{"formula": "As vacancy with added N near the interface of Al₂O₃ on In₀.₅Ga₀.₅As(001) terminated by arsenic", "case": "1.1 Å beneath the top (001) surface of In₀.₅Ga₀.₅As, As-terminated, in contact with Al₂O₃, interface 1", "xc": "r²SCAN", "remark": "one site in one model; not checked against measurements", "passivation reaction energy (negative if exothermic) exchanging atoms with N2 molecules (Fermi level at mid-gap of In0.5Ga0.5As) [eV]": -0.47, "passivation reaction energy (negative if exothermic) from NH3, releasing 3/2 H2 (Fermi level at mid-gap of In0.5Ga0.5As) [eV]": 0.52}